First-principles data

compound; case; theory; remark; result
SiH3(NMe2) adsorbed on Ge(111), with one H on each top Ge atom; coverage 0.80 per nm², intact; rev-vdW-DF2//r2SCAN+rVV10; not checked against measurements; adsorbate binding energy Eb (more negative = stronger binding) -0.30 eV
RuO4 on 1L h-BN, free-standing; coverage 0.74 per nm², intact; RPBE-D3//r2SCAN+rVV10; not checked against measurements; adsorbate binding energy Eb (more negative = stronger binding) -0.37 eV
Pt(MeCp)Me3 adsorbed on bare monoclinic HfO2(001); coverage 0.95 per nm², intact; rev-vdW-DF2//r2SCAN+rVV10; "not checked against measurements; partly dissociated, with a bond stretched by over 18%; the surface is metastable, as it has a lower form; a bond of the surface opens"; adsorbate binding energy Eb (more negative = stronger binding) -1.98 eV
bare m-ZrO2(001) with adsorbed NH2; coverage 0.93 per nm², intact; ωB97M-V//r2SCAN+rVV10; "not checked against measurements; the surface is metastable, as it has a lower form"; adsorbate binding energy Eb (more negative = stronger binding) -1.42 eV
Ti(NMe2)4 adsorbed on chlorinated rutile TiO2(110), with 2.6 terminal Cl and 2.6 bridging Cl per nm²; coverage 0.87 per nm², intact; rev-vdW-DF2//r2SCAN+rVV10; "not checked against measurements; its spin isn't that in which it was relaxed; the gap nearly closes, so it's sensitive to the cell and method; depends on the slab's thickness"; adsorbate binding energy Eb (more negative = stronger binding) -1.06 eV
CH(CH3)CH2CH2CH2CH2 ring adsorbed on Rh(100); -; optB88-vdW//rev-vdW-DF2; the same calculation in rev-vdW-DF2 missed its lab check; "adsorption energy ΔE_ads (exothermic negative) -0.88 eV; energy of formation from CH4(g) and H2(g) 3.14 eV"
Ir(hfac)(CO)2 adsorbed on Ir(111) precovered with 5.6 CO per nm²; 1.61 nm² cell, hfac: hexafluoroacetylacetonate; optB88-vdW//rev-vdW-DF2; the same calculation in rev-vdW-DF2 missed its lab check on clean surfaces; "adsorption energy ΔE_ads (exothermic negative) -1.60 eV; change in E_ads with respect to the pristine surface (positive = less strongly bound) 1.25 eV"
W(NtBu)2(NMe2)2 adsorbed on bare bixbyite Y2O3(111); coverage 0.52 per nm², intact; ωB97M-V//r2SCAN+rVV10; not checked against measurements; adsorbate binding energy Eb (more negative = stronger binding) -2.90 eV
CHCOH on the Al/Cu-terminated η2-CuAl(001) surface, with a the longest and b the shortest cell axis; -; RPBE//rev-vdW-DF2; the same calculation in rev-vdW-DF2 missed its lab check; "adsorption energy ΔE_ads (exothermic negative) -2.06 eV; ΔE_form with CH4, H2O and H2 gases as the energy reference 3.58 eV"
AlH3(N(CH3)3) on NiAl(100) terminated by aluminum; -; optB88-vdW//rev-vdW-DF2; the same calculation in rev-vdW-DF2 missed its lab check; "adsorption energy ΔE_ads (exothermic negative) -2.75 eV; E_f (vs. Al(s), CH4(g), NH3(g), H2(g)) -0.37 eV"
SiH2Cl2 adsorbed on Si-terminated NbSi2(10-12) precovered with 9.1 Cl per nm²; 1.53 nm² cell; optB88-vdW//rev-vdW-DF2; "the same calculation in rev-vdW-DF2 missed its lab check on clean surfaces; the surface itself rearranges; the layer rearranges into a lower form than its reference; an adsorbed state may be short-lived; it may split as it lands; the layer has a lower arrangement that the search missed; the search may have missed a lower arrangement of the layer; may include a further rebuilding of the surface"; adsorption energy ΔE_ads (exothermic negative) -0.48 eV
cyclo-C(CH2CH3)(SiI3)CHCHCHCH/CoSi2(110) (Co/Si termination); -; RPBE//rev-vdW-DF2; the same calculation in rev-vdW-DF2 missed its lab check; "adsorption energy ΔE_ads (exothermic negative) 0.11 eV; formation energy relative to CH4(g), SiH4(g), HI(g) and H2(g) 6.67 eV"
acetic acid adsorbed on a free monolayer of MoSe2; coverage 0.66 per nm², intact; RPBE-D3//r2SCAN+rVV10; not checked against measurements; adsorbate binding energy Eb (more negative = stronger binding) -0.31 eV
Ru(CH2CHCHCH2)(CO)3 adsorbed on NH-precovered Ru(0001) with 7.5 NH per nm²; 1.59 nm² cell; RPBE//rev-vdW-DF2; "the same calculation in rev-vdW-DF2 missed its lab check on clean surfaces; a ligand is bound by another atom than usual; the layer has a lower arrangement that the search missed"; adsorption energy ΔE_ads (exothermic negative) 0.16 eV
MoOCl4 adsorbed on Si-terminated tetragonal MoSi2(112) precovered with 6.5 Cl per nm²; 1.24 nm² cell; optB88-vdW//rev-vdW-DF2; "the same calculation in rev-vdW-DF2 missed its lab check on clean surfaces; the surface itself rearranges; the layer rearranges into a higher form than its reference, and a lower one may exist; an adsorbed state may be short-lived; may include a further rebuilding of the surface"; adsorption energy ΔE_ads (exothermic negative) -1.30 eV
TaCl5 adsorbed on α-cristobalite SiO2(101) with 4.9 F per nm²; coverage 0.61 per nm², intact; rev-vdW-DF2//r2SCAN+rVV10; not checked against measurements; adsorbate binding energy Eb (more negative = stronger binding) -0.41 eV